First-principles data

Compound  Symmetry  Functional  Shear modulus [GPa]  Young modulus [GPa]
triclinic Mg8V5O16  P1  r²SCAN  90  228
orthorhombic Fe5Pt  Cmmm  r²SCAN  84  219
triclinic TlSbSeS  P-1  r²SCAN+rVV10  12  31
Cu2Al2TeS3  C2  r²SCAN+rVV10  34  90
ZrAsSe  Immm  r²SCAN  67  165
orthorhombic GdV2O4  Pnma  r²SCAN  94  241
tetragonal Tl2MgSnSe4  I-42m  r²SCAN+rVV10  16  41
orthorhombic lanthanum dititanate  Cmc2_1  r²SCAN+rVV10  76  196
tetragonal K2HgSnTe4  I-42m  r²SCAN  10  26
tetragonal Sc4HfN4  I4/m  r²SCAN  127  308
hexagonal CaZrNi2As2  P6_3/mmc  r²SCAN+rVV10  56  143
Ag2Pt3IrSe8  R-3m  r²SCAN+rVV10  23  64
tetragonal GdCoAl5  P4/mmm  r²SCAN+rVV10  80  189
γ′-GaSe  R-3m  r²SCAN+rVV10  20  50
YTa2N4  Cmcm  GGA-PBEsol  162  405
monoclinic LaMn16Rh15Si16  Cm  r²SCAN  55  146